Q: What does DFT-PBEsol give for NbGaRb4F12 (P-3m1)?
A: The bulk modulus is 14 GPa.

Q: What does PW91+U give for SrZnSn2O6 (R3) (on the lattice of ZnCdSn2O6)?
A: The hole mass (harmonic mean over directions) is 2.892 m_e.

Task: estimate the DFT-PBEsol result for ordered Na0.5Li0.5S (P3m1).
Answer: energy of formation -0.89 eV/atom

Q: What does PBE+U give for Ag2NiMn3O8 (P63mc)?
A: The largest spin moment on one atom is 3.380 μB.

Q: What does revTPSS give for Mg4ZnO5 (I4/m) (+2% biaxial strain in the (001) plane)?
A: The mean electron mass is 0.30 m_e.

Q: What does PBE+D3(BJ) give for BiSb3S2Te4 (R3m) (+2.4% isotropic strain within the (001) plane)?
A: The energy relative to the unstrained cell is 7.854 meV/atom and the mean in-plane stress, positive in tension is 1.738 GPa.

Q: What does DFT-HSE06 give for 1T-HfS2 (P-3m1)?
A: The calculated band gap is 1.84 eV.
Experimentally, it has a band gap of 1.96 eV (n-type).

Task: estimate the DFT-HSE06 result for PbSiS3 (R3c).
Answer: calculated band gap 2.10 eV

Task: estimate the BLYP result for epsilon-ZrH2 (I4/mmm).
Answer: density of states within about 0.2 eV of the Fermi level 0.194 states/eV per atom, mean Fermi velocity 4.551 10⁵ m/s, Drude plasma energy (mean over directions) 3.699 eV, Drude plasma energy (in the basal plane) 3.650 eV, Drude plasma energy (along c) 3.795 eV and resistivity times mean free path, ρλ (mean over directions) 19.50 10⁻¹⁶ Ω m²

Q: What does PBE+D3(BJ) give for TaSTe (P-6m2)?
A: The density of states within about 0.2 eV of the Fermi level is 1.110 states/eV per atom.

Q: What does DFT-PBEsol give for L1₁-ordered PtCu?
A: The density of states within about 0.2 eV of the Fermi level is 0.446 states/eV per atom and the mean Fermi velocity is 7.115 10⁵ m/s.

Q: What does MACE-MPA-0 (machine-learned potential) give for Co5IrTa2 (Amm2)?
A: The lowest optical phonon at the zone centre (negative if imaginary) is 84.30 cm⁻¹.

Q: What does PET-OMAD-S (machine-learned potential) give for HfWC2 (P4/mmm) (on the lattice of HfTiC2)?
A: The bulk modulus is 285 GPa.

Q: What does DFT-PBE give for ScYO3 (R-3c) (remark: without LO-TO splitting)?
A: The top optical phonon is 670 cm-1.

Q: What does PET-OMat-S (machine-learned potential) give for TiSiO4 (Cmmm) (+0.8% biaxial strain in the (010) plane)?
A: The lowest optical phonon at the zone centre (negative if imaginary) is -40.09 cm⁻¹.

Q: What does DFT-PBE give for SnTiCa2O6 (Amm2)?
A: The energy of formation is -2.60 eV/atom.